First-principles data

HSE06 predicts that the (Mg_{Al} + Y_{Al}) complex in wurtzite AlN (P6_3mc) (charge 0, spin 1/2, about Cs symmetry, nucleus: Al with 4 N at 1.87 to 1.90 Å, 4.52 Å from the atom with the most spin, mean of 2 alike) (remark: the sign means little, as η is near 1) has an e²qQ/h of ²⁷Al of -2.22 MHz and a nuclear quadrupole coupling asymmetry η of 0.95. PBEsol on HSE06 geometries predicts that the (La_{Al} + Zr_{Al}) complex in sapphire (Al2O3) (charge -1, spin 1, about C1 symmetry, nucleus: Al with 6 O at 1.73 to 2.03 Å, 3.32 Å from the atom with the most spin) has an e²qQ/h of ²⁷Al of -10.8 MHz and an atomic spin population (Voronoi partitioning) of 0.006 electrons.